First-principles data

| compound | case | method | remark | log10 of the equilibrium fractional coverage by the intact molecule at 250 °C, ignoring reactions |
|---|---|---|---|---|
| amorphous HfO2 with 6.7 OH per nm² | tetrakis(dimethylamido)hafnium adsorbed on a full inhibitor layer of isopropanol (bound by iPrOH + OH* → C3H7O* + H2O; 5.0 per nm²), less one molecule per cell,, 1.19 nm² cell, gas at 10 Pa | transition-state theory on r²SCAN+rVV10 | not checked against measurements; one patch of a glass that a learned potential made; with estimated vibrations | -9.1 |